Calculated properties

MS2 predicts that SiO2 [P6422] has a conduction-band effective mass of 0.51 m_0. Measurements on SiO2 (amorphous) find an electron mass of 0.5 m_e (film, tunnelling effective mass, thermally grown thin oxide, Fowler-Nordheim tunnelling).
PBE predicts that Mg3N2O8 [P21/c] (-2% uniaxial strain along [001]) has a conduction-band effective mass of 0.51 m_0.